Relaxed structures from a DFT study of the threading screw (c-type) dislocation in AlN (P63mc)

They can include metastable forms and reference structures, such as a clean host or a free molecule. Learned potentials proposed many of the starting structures, and made any amorphous part.

A clean dipole's atoms and cell (336 Al and 336 N atoms), relaxed in r2SCAN:
672
Lattice="17.0646 -18.8737 2.4891 20.2065 18.8737 -2.4891 0 0 9.9566" pbc="T T T"
N 26.644 11.683 -1.417
N 17.379 11.67 -1.331
N 15.846 14.323 -1.319
N 20.46 11.691 -1.206
N 23.553 11.694 -1.235
N 18.911 14.404 -1.102
N 22.007 14.403 -1.051
Al 14.231 9.885 -1.022
Al 26.672 9.881 -0.872
Al 15.803 7.22 -0.823
Al 17.354 9.88 -0.765
Al 15.799 12.535 -0.825
N 20.449 17.109 -0.799
Al 25.118 7.19 -0.743
Al 20.455 9.886 -0.653
Al 23.562 9.888 -0.689
Al 25.119 12.579 -0.675
Al 17.35 4.502 -0.554
Al 18.903 7.188 -0.646
Al 22.01 7.189 -0.619
Al 18.9 12.583 -0.625
Al 22.008 12.584 -0.574
Al 20.457 4.495 -0.463
Al 23.575 4.492 -0.516
Al 17.339 15.271 -0.519
Al 20.452 15.277 -0.392
Al 18.908 1.808 -0.228
Al 22.022 1.805 -0.218
N 4.913 4.507 -0.109
N 31.185 1.859 -0.01
Al 23.529 -0.884 0.12
Al 1.798 0.885 0.086
Al 4.895 0.884 0.088
Al 35.954 0.883 0.132
N 7.98 4.614 0.096
Al 14.123 -0.922 0.201
Al 7.939 0.928 0.249
N 9.334 2.074 0.172
N 32.831 4.518 0.211
Al 26.572 -0.928 0.306
Al 32.759 0.924 0.257
N 9.599 7.206 0.402
Al 15.772 -3.579 0.496
Al 25.081 -3.596 0.533
Al 6.453 3.596 0.48
N 11.157 9.891 0.545
N 11.069 -4.499 0.601
N 11.159 4.503 0.589
N 29.789 -4.503 0.672
Al 29.694 -1.5 0.738
Al 11.064 1.5 0.672
N 29.71 4.503 0.684
Al 12.669 -3.527 0.825
Al 7.979 6.349 0.808
N 12.711 7.203 0.761
Al 26.602 -6.347 0.896
Al 31.311 3.528 0.899
Al 9.448 3.771 0.882
N 28.189 7.193 0.883
N 14.26 9.898 0.88
Al 28.075 -3.771 0.955
N 12.874 1.96 1.039
N 26.634 9.878 1.027
N 7.978 -4.485 1.056
N 31.506 -1.959 1.104
N 26.622 4.486 1.128
N 14.283 4.552 1.098
N 15.819 7.209 1.078
N 17.363 9.899 1.134
N 15.806 12.6 1.07
Al 11.133 -6.283 1.18
N 9.561 -1.737 1.222
Al 11.119 6.303 1.167
N 25.084 7.188 1.153
N 20.452 9.894 1.247
N 23.543 9.896 1.211
N 25.091 12.596 1.227
Al 9.574 -8.988 1.32
Al 29.741 -6.3 1.271
N 4.901 -4.475 1.346
N 28.199 1.737 1.288
N 17.348 4.472 1.346
Al 29.781 6.282 1.283
N 18.903 7.182 1.255
N 21.996 7.184 1.283
Al 12.674 8.997 1.319
N 18.906 12.607 1.275
N 21.998 12.602 1.325
N 20.446 4.472 1.438
N 23.544 4.475 1.387
N 17.349 15.313 1.372
Al 9.566 -3.618 1.512
N 6.428 -1.774 1.527
Al 28.223 8.982 1.468
Al 14.222 11.688 1.475
N 20.448 15.304 1.506
Al 8.017 -6.299 1.552
Al 31.333 -3.677 1.633
N 34.403 -1.745 1.629
N 15.772 1.747 1.581
N 25.068 1.774 1.574
Al 28.209 3.618 1.584
Al 12.705 3.68 1.559
Al 14.238 6.343 1.576
Al 26.663 6.298 1.641
Al 15.788 9.005 1.622
N 3.348 -1.769 1.667
N 18.883 1.767 1.673
N 21.989 1.769 1.684
Al 25.106 8.983 1.719
Al 17.339 11.689 1.747
Al 26.653 11.652 1.666
Al 15.764 14.389 1.734
Al 17.336 6.295 1.814
Al 18.895 8.988 1.8
Al 22.002 8.988 1.835
Al 23.555 11.683 1.842
Al 6.468 -3.609 1.915
Al 15.775 3.605 1.916
Al 20.447 6.291 1.915
Al 23.555 6.293 1.864
Al 20.446 11.686 1.87
N 17.306 -0.931 1.994
N 20.429 -0.925 1.987
N 23.533 -0.931 2.025
N 1.793 0.926 1.987
N 4.898 0.931 1.994
N 35.943 0.934 2.027
Al 25.109 3.608 1.968
Al 18.882 14.384 1.973
Al 21.999 14.379 2.026
Al 3.357 -3.6 2.074
N 14.098 -0.976 2.121
N 7.944 0.942 2.114
Al 18.887 3.599 2.078
Al 21.998 3.599 2.094
Al 7.882 -0.885 2.223
N 26.576 -0.939 2.17
Al 32.771 -0.943 2.245
Al 10.671 -0.718 2.202
Al 14.139 0.946 2.189
N 32.736 0.978 2.177
N 18.866 -14.375 2.329
N 18.875 -3.611 2.263
N 21.989 -3.613 2.284
Al 4.891 -0.91 2.335
Al 29.31 0.717 2.268
Al 17.319 0.909 2.339
Al 26.522 0.888 2.278
Al 20.435 17.07 2.272
N 15.743 -14.372 2.421
N 20.431 -6.295 2.442
N 15.755 -3.618 2.392
N 25.1 -3.621 2.438
Al 1.796 -0.908 2.373
Al 35.953 -0.907 2.371
Al 20.434 0.909 2.373
Al 23.529 0.91 2.366
N 10.973 0.999 2.433
N 6.471 3.622 2.386
N 17.315 -11.687 2.513
N 20.426 -11.679 2.484
N 18.875 -8.989 2.52
N 17.321 -6.298 2.494
N 23.546 -6.303 2.541
N 29.604 -1 2.499
N 23.523 -11.647 2.605
N 15.768 -8.999 2.633
N 21.981 -8.978 2.555
N 14.202 -11.672 2.692
N 25.1 -8.996 2.737
N 14.21 -6.337 2.692
N 12.64 -3.68 2.731
Al 15.745 -1.768 2.73
Al 18.873 -1.781 2.669
Al 21.981 -1.783 2.689
Al 3.349 1.782 2.672
N 9.553 3.697 2.741
N 8.025 6.327 2.708
N 26.647 -6.326 2.796
N 28.178 -3.697 2.813
Al 25.064 -1.786 2.82
Al 6.432 1.786 2.773
Al 34.383 1.77 2.778
N 31.284 3.683 2.803
Al 17.314 -15.294 2.872
Al 20.419 -15.295 2.853
N 12.643 -8.989 2.886
Al 20.431 -4.478 2.918
Al 14.208 -15.293 3.039
Al 18.875 -12.597 3.031
N 11.076 -11.675 2.996
Al 17.331 -4.478 2.969
Al 23.532 -4.484 3.007
Al 9.492 1.851 3.045
Al 4.906 4.486 2.966
Al 15.773 -12.595 3.133
Al 21.97 -12.587 3.08
Al 17.334 -9.898 3.144
Al 20.427 -9.887 3.108
Al 18.883 -7.184 3.073
Al 21.977 -7.177 3.102
N 11.085 -6.3 3.081
Al 28.122 -1.852 3.11
N 11.16 6.278 3.068
Al 23.514 -9.871 3.225
N 9.534 -8.987 3.219
Al 15.792 -7.203 3.195
N 29.78 -6.279 3.172
Al 14.245 -4.537 3.178
Al 7.976 4.524 3.227
Al 32.889 4.537 3.249
N 29.736 6.303 3.185
N 12.711 8.974 3.219
Al 14.231 -9.887 3.325
Al 25.07 -7.199 3.284
Al 26.602 -4.521 3.298
Al 12.728 -1.957 3.317
Al 12.671 -12.58 3.378
N 9.424 -3.723 3.381
Al 31.368 1.959 3.383
N 28.192 8.992 3.368
N 14.265 11.677 3.372
Al 26.634 -9.878 3.476
Al 12.681 -7.199 3.478
N 7.957 -6.329 3.453
N 31.297 -3.523 3.53
N 12.673 3.525 3.457
N 28.071 3.725 3.454
N 14.252 6.273 3.471
N 26.609 6.332 3.542
Al 9.566 7.194 3.473
N 15.81 8.978 3.52
Al 11.123 -9.894 3.624
Al 28.187 -7.188 3.587
N 25.082 8.996 3.62
Al 11.125 9.89 3.625
N 17.368 11.681 3.643
N 26.636 11.672 3.567
N 15.834 14.387 3.617
Al 11.102 -4.511 3.667
Al 11.075 4.497 3.686
N 17.351 6.269 3.713
N 18.907 8.976 3.699
N 21.998 8.984 3.737
N 23.549 11.7 3.743
Al 9.568 -7.207 3.838
Al 29.702 -4.494 3.769
N 6.427 -3.576 3.825
N 10.964 -1.374 3.799
N 15.79 3.563 3.807
Al 29.746 4.512 3.75
N 20.447 6.273 3.814
N 23.536 6.278 3.766
N 20.457 11.692 3.772
N 29.606 1.372 3.865
N 25.074 3.577 3.878
Al 12.664 7.191 3.85
N 18.91 14.398 3.876
N 22.009 14.405 3.927
N 3.337 -3.572 3.974
N 18.889 3.572 3.976
N 21.985 3.572 3.993
Al 28.217 7.205 3.952
Al 14.228 9.885 3.958
N 7.902 -0.868 4.07
N 14.131 0.866 4.104
N 26.546 0.869 4.126
Al 26.663 9.878 4.11
Al 15.791 12.574 4.13
Al 7.967 -4.593 4.172
Al 9.287 -2.054 4.206
N 4.877 -0.877 4.234
N 32.759 -0.863 4.16
N 17.314 0.876 4.231
Al 14.201 4.488 4.152
Al 26.611 4.593 4.244
Al 15.779 7.191 4.154
Al 25.092 7.219 4.237
Al 17.341 9.882 4.208
N 20.467 17.106 4.173
Al 31.096 -1.764 4.327
N 1.788 -0.878 4.272
N 35.942 -0.873 4.264
N 20.43 0.879 4.272
N 23.521 0.876 4.266
Al 12.469 1.768 4.262
Al 27.928 2.054 4.27
Al 18.888 7.187 4.33
Al 20.447 9.887 4.324
Al 23.553 9.897 4.29
Al 25.117 12.583 4.303
Al 4.899 -4.502 4.424
Al 17.318 4.493 4.421
Al 21.996 7.193 4.36
Al 18.897 12.58 4.353
Al 22.006 12.586 4.404
Al 20.437 4.496 4.515
Al 23.542 4.502 4.465
Al 17.346 15.266 4.457
N 15.811 -1.823 4.626
N 18.9 -1.81 4.568
N 22.015 -1.81 4.59
Al 34.344 -1.799 4.649
N 3.377 1.809 4.573
Al 15.713 1.802 4.601
Al 20.457 15.276 4.583
Al 6.43 -1.808 4.663
N 25.153 -1.811 4.722
N 6.515 1.809 4.675
Al 18.867 1.806 4.743
Al 25.069 1.807 4.71
N 34.444 1.828 4.673
N 17.31 -15.26 4.772
N 20.424 -15.262 4.754
N 20.448 -4.497 4.819
Al 3.342 -1.807 4.75
Al 21.981 1.807 4.767
N 14.191 -15.254 4.934
N 18.877 -12.578 4.932
N 17.337 -4.506 4.869
N 23.572 -4.501 4.91
N 9.697 1.856 4.903
N 4.938 4.498 4.869
N 15.761 -12.574 5.033
N 21.986 -12.57 4.981
N 17.331 -9.895 5.044
N 20.438 -9.883 5.01
N 18.888 -7.194 4.973
N 21.999 -7.186 5.003
N 28.335 -1.859 4.968
N 23.545 -9.875 5.124
N 15.791 -7.225 5.094
N 14.27 -4.613 5.074
N 12.916 -2.072 5.15
Al 17.354 -0.882 5.066
Al 20.452 -0.884 5.064
Al 23.567 -0.882 5.11
Al 1.817 0.885 5.064
Al 4.932 0.881 5.077
Al 35.991 0.886 5.098
N 8.057 4.514 5.117
N 32.91 4.62 5.146
Al 17.306 -17.09 5.175
N 14.212 -9.875 5.224
N 25.113 -7.203 5.181
N 26.69 -4.518 5.189
Al 14.311 -0.927 5.227
Al 26.762 -0.924 5.236
Al 8.127 0.923 5.179
N 31.554 2.079 5.216
N 12.651 -12.535 5.269
Al 18.895 -3.578 5.342
Al 32.949 0.93 5.285
Al 18.872 -14.395 5.407
N 26.67 -9.888 5.375
N 12.651 -7.203 5.38
Al 22 -3.579 5.361
N 9.612 7.193 5.371
Al 15.769 -14.395 5.499
N 11.092 -9.885 5.524
N 28.238 -7.202 5.485
Al 20.439 -6.276 5.521
Al 15.797 -3.595 5.458
Al 25.107 -3.58 5.528
Al 6.477 3.579 5.474
N 11.159 9.881 5.525
Al 17.333 -11.696 5.591
Al 20.426 -11.688 5.562
Al 18.885 -8.985 5.598
Al 21.979 -8.975 5.636
Al 17.344 -6.285 5.568
Al 23.541 -6.279 5.623
N 11.09 -4.5 5.566
N 11.18 4.499 5.58
Al 23.514 -11.67 5.693
Al 15.798 -9.001 5.712
N 9.539 -7.197 5.739
N 29.81 -4.503 5.663
Al 11.185 -1.498 5.65
Al 29.826 1.502 5.716
N 29.731 4.507 5.651
N 12.707 7.189 5.747
Al 14.236 -11.673 5.764
Al 25.083 -8.987 5.816
Al 14.271 -6.347 5.785
Al 9.58 3.527 5.803
Al 8.019 6.293 5.778
Al 26.643 -6.294 5.868
Al 12.802 -3.769 5.86
Al 28.209 -3.528 5.877
Al 31.445 3.773 5.934
N 28.188 7.21 5.854
N 14.263 9.879 5.857
Al 12.68 -8.993 5.964
N 9.375 -1.958 6.018
N 14.271 4.484 6.034
N 26.645 9.901 6.01
N 15.846 12.541 6.031
Al 11.125 -11.678 6.081
Al 11.131 -6.3 6.145
N 7.966 -4.549 6.076
N 28.015 1.962 6.082
N 26.61 4.555 6.149
N 15.813 7.186 6.05
N 25.08 7.212 6.138
N 17.371 9.873 6.107
N 12.688 1.737 6.2
Al 11.116 6.283 6.158
N 18.906 7.175 6.231
N 20.456 9.891 6.226
N 23.545 9.905 6.19
N 25.104 12.608 6.203
Al 9.575 -8.99 6.296
Al 29.739 -6.283 6.262
N 4.9 -4.469 6.324
N 31.322 -1.736 6.267
N 17.349 4.474 6.324
Al 29.779 6.304 6.25
N 21.998 7.184 6.262
Al 12.676 8.984 6.297
N 18.918 12.595 6.255
N 22.007 12.604 6.304
N 20.451 4.47 6.416
N 23.546 4.472 6.365
Al 28.23 8.998 6.447
Al 14.239 11.668 6.441
N 17.381 15.298 6.367
Al 9.544 -3.678 6.537
N 15.821 1.774 6.505
Al 12.684 3.618 6.49
Al 14.232 6.298 6.53
N 20.47 15.303 6.482
Al 8.011 -6.339 6.554
Al 31.311 -3.618 6.563
N 34.452 -1.774 6.553
N 6.477 -1.745 6.56
N 25.117 1.747 6.607
N 18.902 1.769 6.645
Al 28.188 3.68 6.611
Al 26.659 6.343 6.643
Al 15.789 8.986 6.594
Al 26.677 11.687 6.644
N 3.365 -1.765 6.652
N 22.007 1.766 6.669
Al 25.11 9.004 6.702
Al 17.362 11.653 6.725
Al 15.845 14.281 6.733
Al 17.339 6.293 6.792
Al 23.559 6.294 6.843
Al 18.902 8.977 6.778
Al 22.008 8.989 6.814
Al 20.459 11.682 6.85
Al 23.566 11.692 6.821
Al 6.474 -3.603 6.895
Al 15.781 3.609 6.894
Al 25.118 3.605 6.948
Al 20.451 6.289 6.893
N 17.352 -0.93 6.972
N 20.457 -0.925 6.965
N 23.578 -0.932 7.005
N 1.82 0.926 6.965
N 4.942 0.932 6.972
N 35.987 0.933 7.003
Al 18.913 14.372 6.954
Al 22.018 14.38 7.004
N 17.327 -17.06 7.074
Al 3.362 -3.597 7.056
N 14.306 -0.941 7.092
N 32.944 0.941 7.149
N 8.151 0.978 7.099
Al 18.893 3.6 7.052
Al 22.005 3.598 7.075
N 18.891 -3.611 7.243
N 26.784 -0.977 7.155
Al 8.11 -0.944 7.167
Al 30.21 -0.716 7.246
Al 11.578 0.719 7.18
Al 14.368 0.886 7.202
Al 26.75 0.945 7.223
N 18.881 -14.375 7.308
N 22.005 -3.614 7.261
Al 4.93 -0.908 7.317
Al 32.998 -0.887 7.256
Al 35.991 -0.908 7.344
Al 17.358 0.911 7.313
Al 23.568 0.908 7.35
Al 20.474 17.068 7.256
N 15.768 -14.363 7.399
N 20.44 -6.297 7.421
N 15.779 -3.62 7.364
N 25.123 -3.619 7.423
N 11.277 -0.998 7.411
Al 1.815 -0.908 7.352
Al 20.454 0.909 7.352
N 6.493 3.618 7.37
N 17.326 -11.682 7.491
N 20.438 -11.683 7.463
N 18.882 -8.99 7.499
N 21.992 -8.987 7.535
N 17.331 -6.3 7.469
N 23.555 -6.301 7.522
N 29.916 1.001 7.477
N 23.547 -11.678 7.589
N 15.778 -8.988 7.612
Al 3.376 1.782 7.647
N 14.226 -11.64 7.664
N 25.106 -9.004 7.713
N 14.227 -6.323 7.686
N 12.697 -3.695 7.719
Al 18.901 -1.781 7.651
Al 22.009 -1.783 7.664
Al 6.504 1.768 7.709
N 9.609 3.68 7.709
N 8.037 6.336 7.67
Al 20.435 -15.296 7.831
N 26.663 -6.34 7.758
N 28.237 -3.683 7.782
Al 15.817 -1.785 7.752
Al 25.137 -1.769 7.756
Al 34.456 1.787 7.798
N 31.342 3.699 7.792
Al 17.331 -15.293 7.851
N 12.648 -8.978 7.864
Al 17.345 -4.483 7.944
Al 20.443 -4.479 7.896
Al 4.917 4.478 7.948
Al 14.232 -15.275 8.001
Al 18.884 -12.597 8.01
N 11.09 -11.66 7.984
N 11.09 -6.275 8.047
Al 23.546 -4.48 7.989
Al 12.758 -1.85 8.024
Al 15.785 -12.585 8.108
Al 21.982 -12.596 8.061
Al 17.34 -9.894 8.124
Al 20.434 -9.89 8.087
Al 18.89 -7.185 8.051
Al 21.985 -7.182 8.08
Al 31.398 1.853 8.088
N 11.164 6.299 8.059
Al 23.527 -9.889 8.201
N 9.539 -8.967 8.197
Al 15.804 -7.197 8.182
N 29.785 -6.304 8.163
Al 14.274 -4.521 8.205
Al 26.631 -4.537 8.228
Al 8.004 4.536 8.156
N 29.74 6.282 8.15
N 12.713 8.983 8.197
Al 14.243 -9.868 8.306
Al 25.079 -7.204 8.253
Al 9.521 1.957 8.295
Al 32.918 4.524 8.276
N 28.197 8.981 8.347
N 14.27 11.671 8.342
Al 12.712 -12.524 8.365
N 7.998 -6.27 8.449
N 31.45 -3.725 8.432
N 9.576 -3.522 8.436
Al 28.153 -1.959 8.361
N 12.826 3.723 8.36
N 14.292 6.328 8.431
Al 26.636 -9.891 8.452
Al 12.685 -7.188 8.452
N 28.223 3.525 8.508
N 26.65 6.276 8.537
Al 9.567 7.196 8.457
N 15.823 8.993 8.496
Al 11.127 -9.877 8.605
Al 28.189 -7.198 8.57
Al 11.147 4.511 8.645
N 25.096 8.982 8.6
Al 11.123 9.883 8.603
Al 11.174 -4.494 8.664
Al 29.774 -4.512 8.729
Al 29.819 4.497 8.747
N 17.365 6.277 8.695
N 23.552 6.27 8.742
N 18.917 8.974 8.68
N 22.005 8.981 8.715
Al 9.585 -7.186 8.829
N 6.459 -3.56 8.786
N 29.914 -1.371 8.843
N 11.285 1.374 8.777
N 15.822 3.576 8.803
N 25.107 3.563 8.839
N 20.459 6.271 8.793
Al 12.681 7.204 8.816
Al 28.234 7.19 8.942
N 3.36 -3.57 8.954
N 14.347 0.868 9.049
N 18.912 3.572 8.952
N 22.008 3.571 8.974
Al 8.048 -4.485 9.13
N 8.118 -0.864 9.082
N 32.974 -0.868 9.104
N 26.762 0.865 9.138
Al 31.592 -2.053 9.248
Al 9.781 -1.766 9.241
N 4.935 -0.875 9.21
N 35.999 -0.875 9.244
N 17.372 0.877 9.213
N 23.579 0.875 9.243
Al 12.963 2.054 9.184
Al 26.692 4.487 9.201
Al 14.283 4.593 9.151
N 1.819 -0.878 9.25
N 20.462 0.879 9.25
Al 28.425 1.766 9.305
Al 4.931 -4.49 9.399
N 3.349 1.811 9.546
Al 6.536 -1.801 9.58
N 18.872 -1.808 9.551
N 21.987 -1.812 9.563
N 6.439 1.825 9.604
Al 15.82 1.809 9.642
Al 25.177 1.801 9.627
N 20.437 -15.261 9.731
Al 3.382 -1.804 9.722
N 15.734 -1.808 9.653
N 25.076 -1.826 9.651
Al 34.451 -1.807 9.688
N 34.367 1.812 9.7
N 17.324 -15.259 9.751
N 17.312 -4.497 9.848
N 20.433 -4.497 9.797
N 14.213 -15.25 9.906
N 18.879 -12.575 9.91
N 23.546 -4.509 9.888
N 12.552 -1.855 9.881
N 15.766 -12.567 10.009
N 21.989 -12.577 9.961
N 17.324 -9.885 10.024
N 20.433 -9.884 9.988
N 18.876 -7.189 9.953
N 21.987 -7.19 9.979
Al 20.432 -0.884 10.042
N 23.537 -9.883 10.098
N 15.766 -7.195 10.079
N 26.61 -4.618 10.124
N 14.191 -4.514 10.096
Al 17.317 -0.88 10.056
Al 17.333 -17.09 10.156
N 14.209 -9.87 10.205
N 25.088 -7.231 10.153
N 27.966 -2.077 10.194
N 12.666 -12.544 10.264
N 12.637 -7.194 10.35
Al 18.878 -3.577 10.32
Al 21.983 -3.579 10.34
Al 18.881 -14.393 10.385
N 26.666 -9.89 10.354
Al 15.781 -14.387 10.474
Al 20.428 -11.689 10.54
N 11.091 -9.884 10.502
N 28.224 -7.208 10.473
Al 20.43 -6.276 10.499
Al 17.333 -11.69 10.569
Al 18.881 -8.982 10.577
Al 21.975 -8.978 10.611
Al 17.332 -6.277 10.551
Al 23.529 -6.287 10.596
Al 23.518 -11.675 10.662
Al 15.788 -8.984 10.692
N 9.542 -7.191 10.726
Al 14.242 -11.669 10.751
Al 25.071 -9.003 10.793
Al 14.23 -6.293 10.757
Al 12.677 -8.983 10.943
Al 11.127 -11.681 11.054
N 17.299 -17.063 12.057
